DFT results

HSE06 hybrid DFT run on hexagonal La₂O₃, substitutional silicon on the lanthanum site neighboring substitutional strontium on the lanthanum site (SiLa–SrLa), charge +1, spin 1/2, about C1 symmetry, nucleus: La with 7 O at 2.34 to 2.77 Å, 2.77 Å from the atom with the most spin (remark: a lower, rearranged state exists; the isotropic part lacks core polarization) finished: eigenvalue of the ¹³⁹La hyperfine interaction tensor with the smallest absolute value = -11.6 MHz, principal ¹³⁹La hyperfine coupling of second-largest magnitude = -12.8 MHz, principal ¹³⁹La hyperfine coupling of largest magnitude = -15.0 MHz
HSE06 hybrid DFT run on HfZrO4 (Pc), La on Zr's site next to W on Hf's site, polar orthorhombic phase, Hf and Zr in alternate (001) planes, charge -3, spin 1, about C1 symmetry, nucleus: La with 8 O at 2.22 to 2.65 Å, part of the defect, 3.66 Å from the atom with the most spin (remark: hardly checked against measurements for such a metal; the isotropic part lacks core polarization) finished: eigenvalue of the ¹³⁹La hyperfine interaction tensor with the smallest absolute value = 2.20 MHz, principal ¹³⁹La hyperfine coupling of second-largest magnitude = 2.89 MHz, principal ¹³⁹La hyperfine coupling of largest magnitude = 3.92 MHz
HSE06 hybrid DFT run on monoclinic HfO₂, substitutional lanthanum on the hafnium site neighboring substitutional lanthanum on the hafnium site (LaHf–LaHf), charge -1, spin 1/2, about C1 symmetry, nucleus: La with 7 O at 2.20 to 2.54 Å, part of the defect, 2.54 Å from the atom with the most spin (remark: this charge is never the stable one; the isotropic part lacks core polarization) finished: eigenvalue of the ¹³⁹La hyperfine interaction tensor with the smallest absolute value = 8.67 MHz, principal ¹³⁹La hyperfine coupling of second-largest magnitude = 9.25 MHz, principal ¹³⁹La hyperfine coupling of largest magnitude = 52.3 MHz